First-principles data

CdHg2Zn2Se5 in I-4m2, tetragonal was studied in HSE06, where its computed minimum direct band gap equals 0.919 eV. Within r2SCAN, YNbNi2Sn2 in R3m, rhombohedral is found to have an a-axis lattice constant of 4.322 angstrom and a lattice parameter c of 21.67 angstrom. Within PBEsol, ZrNbAlC in P-6m2 is found to have a volume of 15.5 Å^3/atom. Within r2SCAN+D3(BJ), Sb-site Pb (site 3 of 4) in Sb2S3 in P-1, triclinic (substitution level 1/16) (remark: doubtful: the cells may differ in a second way, such as a distortion that only some of them made, so their differences needn't come from the stated change) is found to have a computed widest DOS gap near the Fermi level EF of 1.585 eV. In the lab, undoped Sb2S3 (orthorhombic) shows a band gap of 1.7 eV (0 K, approximate). Zr2PtGa2 in P4/mbm was studied in MACE-MPA-0 (machine-learned potential), where its isotropic shear modulus μ (Hill approximation) equals 67.25 GPa, its aggregate Young's modulus Y (VRH) equals 172.5 GPa, its elastic stiffness c11 equals 188.8 GPa, its elastic stiffness c12 equals 110.8 GPa, its elastic stiffness c13 equals 101.7 GPa and its elastic stiffness c33 equals 185.0 GPa. Ga-site Sn in BaSrPd2Ga2 in P-3m1, trigonal (substitution level 1/8) was studied in LDA, where its density of states N(E) averaged over approximately EF ± 0.4 eV equals 0.720 states/eV per atom. Within BEEF-vdW, Ti4NiGaN2 in P-6m2, hexagonal (remark: doubtful: it includes the strain energy of another functional's geometry) is found to have a formation energy from the elements of -1.04 eV per atom. FeCo3Ni2(11-20) surface in P3m1, trigonal (d_slab = 7.4 Å) was studied in HSE06 (remark: doubtful: it includes the strain energy of another functional's geometry), where its γ_surf equals 1.79 J/m². CaCu4Zn2 in I4/mmm, tetragonal was studied in PET-OMat-S (machine-learned potential), where its elastic stiffness c44 equals 23.39 GPa, its VRH Poisson's ratio equals 0.341, its longitudinal wave velocity of the polycrystalline aggregate equals 4.313 km/s, its transverse wave speed cT in a polycrystalline solid equals 2.118 km/s and its elastic Debye temperature θD equals 286.9 K. Within HSE06, the neutral Y vacancy (next to 2 P and 3 S) in Y8P3S4 in C2/m, monoclinic (supercell size: 30 atoms) is found to have a density of states N(E) averaged over approximately EF ± 0.4 eV of 0.288 states/eV per atom. The (001) surface of BaAuBiSe3 in P21/m (9.1 Å film) was studied in WC, where its computed electronic band gap equals 1.13 eV. NaLiNb2Se4 in P-3m1 was studied in PET-MAD-S 1.6 (machine-learned potential), where its isotropic shear modulus μ (Hill approximation) equals 44.18 GPa, its aggregate Young's modulus Y (VRH) equals 109.0 GPa, its elastic stiffness c11 equals 142.0 GPa, its elastic stiffness c12 equals 49.96 GPa, its elastic stiffness c13 equals 32.21 GPa and its elastic stiffness c33 equals 109.6 GPa. Within r2SCAN, Si-site Au in 2H-SiC (doped with 2.78% gold) (remark: doubtful) is found to have a total spin magnetic moment of the cell of 3 μB. A 2D sheet of TaW4S8Se2 in Cm, monoclinic (1 monolayer) was studied in r2SCAN+D3(BJ), where its formation energy from the elements equals -0.89 eV per atom. Within PBEsol, HfGeO4(100) surface in P-421m, tetragonal (d_slab = 9.2 Å) is found to have a γ_surf of 1.14 J/m². Within r2SCAN-L, Co6HfZr2Si6 in I4/mmm, tetragonal is found to have a density of states N(E) averaged over approximately EF ± 0.4 eV of 0.548 states/eV per atom.